DFT results

rVV10 gives Hf2PtSe6 in P-3m1 a bulk modulus K of 39 GPa.